Calculated properties

yttrium orthoniobate (P2/c) by HSE06@PBE => calculated VBM–CBM gap 5.37 eV [experimental value: YNbO4 (C2/c): optical gap 4.3 eV (luminescence excitation spectrum)]